Calculated properties

At the DFT (r2SCAN) level, AgN7P4 (Pmn21, #31) shows a conduction-band density-of-states effective mass of 1.3 m₀, a 300 K effective density of conduction-band states N_C of 3.7e+19 cm⁻³, an energy separation between the two lowest conduction bands of 0.16 eV, a m_h* of 4.2 m₀, a valence-band density-of-states effective mass of 8.0 m₀ and a valence-band effective DOS at 300 K of 5.7e+20 cm⁻³. At the DFT (r2SCAN) level, PbEuF7 (P21) shows an average Bader volume of Pb of 12.9 Å^3, an average Bader volume of Eu of 14.3 Å^3 and an average Bader volume of F of 15.9 Å^3. At the DFT (r2SCAN) level, In3IrSr (P21/m, #11) shows a V_zz at the Sr nucleus of 5.38 ×10²¹ V/m², an EFG asymmetry parameter η at the Sr site of 0.30, a size of the Sr NMR quadrupolar coupling C_Q of 39.7 MHz and a maximum strontium nuclear quadrupole resonance (NQR) frequency of 6.56 MHz. At the DFT (r2SCAN) level, AlC3Ti4 (P63/mmc, #194) shows an incompressibility of 183 GPa. According to DFT (r2SCAN), AuGa4Rh (Imma, #74) has an E_f of -0.37 eV per atom. At the DFT (r2SCAN) level, VMn2CoIr2Ga2 (P-4m2) shows an imaginary dielectric function ε_2 (interband only) at 3 eV of 21 and an imaginary dielectric function ε_2 (interband only) at 5 eV of 9.8. At the r2SCAN+rVV10 shifted to the HSE06 gap level, C14H10N8S2 (P-1) shows a RI at 589 nm (28° from the c axis) of 1.77, an index of refraction at 42° to the a-axis for a wavelength of 589 nm of 1.87 and a n (λ = 589 nm, E at 23° to b) of 2.07. According to DFT (r2SCAN), RhSiY2 (Amm2, #38) has a density of states at the Fermi level of 0.59 per eV per atom. According to r2SCAN+rVV10 shifted to the HSE06 gap, FeGeOSe (Pca21) has an a-axis refractive index at 589 nm of 4.03, a RI at 589 nm (along b) of 3.01 and a refractive index n_c at 589 nm of 3.65. According to r2SCAN + SOC, Al3AsTe3 (Cm, #8) has a VB spin splitting of 0.00 meV, a valence-band spin-splitting coefficient α of 0.08 eV Å, a magnitude of the conduction-band spin splitting of 8 meV and a CB spin-splitting coefficient α of 0.29 eV Å. At the hybrid DFT (HSE06) level, B2F8V (C2/m, #12) shows a largest unsigned sphere-projected magnetic moment among vanadium sites of 2.31 μ_B. According to DFT (r2SCAN), Ir3Bi2S2 (C2/m) has a density of states at the Fermi level of 0.34 per eV per atom. According to DFT (r2SCAN), AuBa2CaO6 (Fm-3m, #225) has a distance between the nearest gold and oxygen atoms of 1.97 Å, a distance between the nearest calcium and oxygen atoms of 2.23 Å and a distance between the nearest barium and oxygen atoms of 2.98 Å. According to r2SCAN+rVV10, Na2O2·8H2O (C2/c, #15) has a distance between the nearest oxygen and hydrogen atoms of 0.97 Å, a nearest-neighbour spacing d(O–O) of 1.48 Å and a distance between the nearest sodium and oxygen atoms of 2.35 Å. At the DFT (r2SCAN) level, La2W2O7(TeO3)2 (P-1) shows an energy above the convex hull of 0.0 meV atom⁻¹, a cohesive energy (E_coh) of 5.87 eV per atom, a density ρ of 6.72 g cm⁻³ and an energy of formation including the spin-orbit interaction of -2.420 eV per atom. According to r2SCAN+U shifted to the HSE06 gap, O13P3W2 (P-1, #2) has an index of refraction at 14° to the a-axis for a wavelength of 589 nm of 1.84, a RI at 589 nm (16° from the c axis) of 1.90 and a RI (λ = 589 nm, close to the ac-plane normal) of 1.95.